We ran BEEF-vdW on Y3NiAl4 (Im-3m) and found that its volume is 21.3 Å³ per atom.
We ran PET-OMat-S (machine-learned potential) on double perovskite MgLa₂GeO₆ and found that its volume is 12.1 Å³ per atom.
We ran SevenNet-0 (machine-learned potential) on Au1 Ru2 Sc3 (P4/mmm) and found that its volume is 17.7 Å³ per atom.
We ran r2SCAN on Co1 Fe1 Sn4 (I422) and found that its volume is 19.0 Å³ per atom.
When Ga1 N4 Sc1 Y2 (Cmmm) is calculated with PET-OMAD-S (machine-learned potential), the volume is 12.6 Å³ per atom.
We ran rSCAN on CeFeGe3 (I4mm) (+2% uniaxial strain along [001]) and found that its volume is 18.1 Å³ per atom.
When CaCo2O6 (P-31m) is calculated with PBEsol, the volume is 11.1 Å³ per atom.
We ran PBEsol on LaZn3Ge (I4mm) and found that its volume is 18.7 Å³ per atom.
We ran GAM on Al5 As3 In2 Sb4 (R3m) and found that its volume is 29.9 Å³ per atom.
When Ca1 Cl8 Sr1 Zn2 (I-4) is calculated with optB88-vdW, the volume is 24.5 Å³ per atom.
We ran PBEsol on Be4 K1 Li2 Na1 P4 (C2/m) and found that its volume is 16.0 Å³ per atom.
When Ba1 F6 Li1 Zn1 (P312) is calculated with PET-MAD-S 1.6 (machine-learned potential), the volume is 14.6 Å³ per atom.
We ran PBEsol on beta-BaHfP₂O₈ (ε_biax = -1.5% in the (0001) plane) and found that its volume is 14.6 Å³ per atom.
When CsNa2YCl6 (R3) is calculated with PET-OMAD-S (machine-learned potential), the volume is 29.3 Å³ per atom.
When Ca1 O3 Pd1 (P6₃22) is calculated with PBEsol, the volume is 13.4 Å³ per atom.
We ran SevenNet-l3i5+D3(BJ) (machine-learned potential) on S2 Se4 Zr3 (R3) (at p = 1 GPa) and found that its volume is 23.3 Å³ per atom.